Simulation summary

crystal	space group	case	method	remark	result
aqueous equilibrium [Bi(H2O)8]³⁺ ⇌ [Bi(OH)(H2O)5]²⁺ + 2 H2O + H⁺	-	-	ωB97M-V/C-PCM//B3LYP-D4 with no outer waters and a literature proton hydration energy	the same calculation in ωB97M-V/SMD missed its lab check	acid ionization constant (pK_a) at 25 °C -6.8
amorphous Ga-Zn mixed oxide with a molar Ga-to-Zn ratio of 1:1	-	O atom (neighbours Ga at 1.79 Å (which has 4 O), Zn at 1.93 Å (3 O), Zn at 1.96 Å (4 O); 3.35 Å from the defect) at an O vacancy (charge +1; the missing O was bonded to 4 Zn; nearest metals Zn at 1.9 Å, Zn at 1.9 Å, Zn at 2.1 Å, Zn at 2.8 Å and Ga at 3.3 Å)	r2SCAN	not checked against measurements; a learned potential made the glass; this form is never the stable one in HSE06	isotropic ¹⁷O hyperfine constant a_iso -43.1 MHz; smallest-magnitude principal value of the ¹⁷O hyperfine tensor -32.9 MHz; ¹⁷O hyperfine coupling A_yy (intermediate-magnitude principal value) -33.2 MHz; largest-magnitude principal value of the ¹⁷O hyperfine tensor -63.3 MHz
amorphous In-Ga-Zn oxide (In:Ga:Zn = 4:1:1)	-	O atom (of a hydroxyl; neighbours In at 2.19 Å (which has 6 O), In at 2.20 Å (6 O); H at 0.983 Å; 0.98 Å from the defect) at interstitial H (charge +1; as a hydroxyl; nearest metals In at 2.4 Å, In at 2.8 Å, In at 2.8 Å, In at 2.9 Å and Ga at 3.0 Å), 1 eV broadening, energy scale calibrated to ZnO's measured peak	LAK with a full core hole on r2SCAN geometries	not checked against measurements; a learned potential made the glass	cross section at the 1st of 2 maxima in the O K-edge NEXAFS spectrum 0.81 Mb; O K-edge absorption cross section at the 2nd of 2 peaks 1.26 Mb
gaseous InH3(py)	-	name: trihydrido(pyridine)indium	ωB97M-V//ωB97X-D3(BJ)	-	C(2p) character of the attached electron's orbital at the anion's equilibrium geometry 71 %; N(2p) character of the attached electron's orbital at the anion's equilibrium geometry 25 %; r_rms of the extra electron's orbital in the relaxed anion 2.0 Å
amorphous HfO2 on amorphous InGaZnO4	-	interstitial H (charge +1; 1.7 Å into the amorphous HfO2 from the interface; nearest its centre are H at 0.0 Å, O at 1.0 Å and O at 1.7 Å) in a stack	PBEsol on HSE06 geometries	atoms' shifts narrowly missed their lab check; one small model of the interface	change in initial-state O 1s binding energy caused by the defect at one atom 1.0 Å from its centre 0.90 eV; change in initial-state O 1s binding energy caused by the defect at one atom 1.7 Å from its centre 0.52 eV; change in initial-state O 1s binding energy caused by the defect at one atom 2.6 Å from its centre 0.08 eV; change in initial-state Hf 4f binding energy caused by the defect at one atom 2.6 Å from its centre 0.28 eV; change in initial-state Zn 2p binding energy caused by the defect at one atom 2.8 Å from its centre 0.22 eV; change in initial-state Zn 2p binding energy caused by the defect at one atom 2.9 Å from its centre 0.37 eV
reaction of adsorbed CpTiCl3 with adsorbed AlH(CH3)2 to give adsorbed CpTiCl2 and AlH(CH3)2Cl on Al3Ti(110) with Al termination	-	-	rev-vdW-DF2	this method missed its lab check	activation barrier from reactants adsorbed at infinite separation 0.03 eV
elementary step CH3CH2OH* + * → CH2CH2OH* + H* on Mo(110)	-	-	optB88-vdW//rev-vdW-DF2	the same calculation in rev-vdW-DF2 missed its lab check	activation energy (E_a) relative to the adsorbed reactant state 0.71 eV; apparent activation energy relative to the gas-phase reactant -0.25 eV
cleavage of the Si–C bond in Si(CH2SiH3)F2-CH2SiH3 (model cluster for SiC or SiCO) by aqueous F⁻	-	3 extra explicit H2O, [etchant] = 1 M, associative pathway	ωB97M-V/SMD//B3LYP-D4	this method missed its lab check	Gibbs free energy of the reactant complex relative to the separated reactants at 25 °C 33.1 kJ/mol; Gibbs free energy change at 25 °C from the separated reactants to transition state 1 (Si-F bond-forming step) 35.2 kJ/mol; free energy of the adduct intermediate relative to the isolated reactants at 25 °C 17.5 kJ/mol; Gibbs energy of the second transition state relative to the separated reactants (Si-O forms, Si-C breaks and H transfer, 25 °C) 158.7 kJ/mol; G_rel of the product complex (25 °C, reference: infinitely separated reactants) -76.7 kJ/mol
AlH3(ads) → AlH2(ads) + H(ads) on IrAl(110) with mixed Al/Ir termination	-	-	r2SCAN+rVV10//rev-vdW-DF2	the same calculation in rev-vdW-DF2 missed its lab check; a bond is so stretched that an adsorbate may be little more than its pieces	activation energy (E_a) relative to the adsorbed reactant state 0.14 eV
amorphous phase of InGaZnO4 (3 K/ps quench)	-	Zn atom (bonded to 4 O at 1.97 to 2.09 Å), quenched structure 8, no defects	HSE06 on r2SCAN geometries	such values missed their lab check; a learned potential made the glass	⁶⁷Zn C_Q 34.5 MHz
surface reaction CHCCHCHCHC_ads → CCHCHCHC_ads + CH_ads over Cu(111)	-	-	RPBE//rev-vdW-DF2	not checked against measurements	reaction energy E_rxn, non-interacting separate adsorbates 1.27 eV
Si vacancy defect near the (001) Si/Si3N4 interface	-	1.1 Å into the Si from interface 2, at a site bonded to 2 N + 2 Si, Fermi level at the VBM of Si, against Si	r2SCAN	one site in one model; includes a wider rearrangement of the stack; not checked against measurements	defect formation energy E_f for q = +2 1.96 eV; defect formation energy E_f for q = 0 2.85 eV; defect formation energy E_f for q = -1 3.06 eV; defect formation energy E_f for q = -2 3.68 eV
monoclinic HfZrO4 (HZO)	Pc	V_Zr–H_i, chemically ordered alloy, most stable configuration at every charge state	HSE06	not checked against measurements	hydrostatic strain-induced shift in formation energy for charge state q = -3 at ΔV/V = -1.5%, with E_F at the valence band maximum 138 meV; hydrostatic strain-induced shift in formation energy for charge state q = -3 at ΔV/V = +1.5%, with E_F at the valence band maximum -140 meV; strain-induced shift in formation energy under -2% in-plane biaxial strain on (001), q = -3, E_F = E_VBM 22 meV; strain-induced shift in formation energy under +2% in-plane biaxial strain on (001), q = -3, E_F = E_VBM -168 meV; ΔE_f (q = -3, E_F = E_VBM) at -1% strain under uniaxial stress along [100] -35 meV; ΔE_f (q = -3, E_F = E_VBM) at +1% strain under uniaxial stress along [100] 24 meV
reaction Rh(EtCp)(chd)* → Rh(cyclo[C(CHCH3)CHCHCHCH])(chd)* + H* on Rh(111) precovered with 10.2 H per nm²	-	1.57 nm² cell, chd: 1,3-cyclohexadiene	harmonic transition-state theory on r2SCAN+rVV10//rev-vdW-DF2	the same calculation in rev-vdW-DF2 missed its lab check on clean surfaces' barriers; any barrier to entering the layer is left out; the slab's lower magnetic state isn't used; may be too fast, as any rise to the separated fragments isn't counted	base-10 logarithm of the reaction probability per incident gas molecule at 300 °C, if not blocked by the layer 0.0
SeEt2 adsorbed on α-cristobalite SiO2(101) with 4.9 single silanols per nm²	-	adsorbed as the whole molecule, 0.61 per square nanometre	r2SCAN+rVV10	this method missed its lab check	E_ads (negative for stable adsorption) -0.74 eV
bare TiN(100) surface	-	MoO2Cl2 adsorbed on a full inhibitor layer of 1,2,4-triazole (bound by triazole → C2H2N3* + ½ H2; 5.6 per nm²), less one molecule per cell,, simulation cell cross-section 1.78 nm²	rev-vdW-DF2//r2SCAN+rVV10	not checked against measurements	ΔE_ads for the molecularly adsorbed state (negative = stable) -1.33 eV